First-principles data

tetragonal AgCuMgSiTe4 in I-4, No. 82
functional: r²SCAN
calculated smallest direct gap: 0.976 eV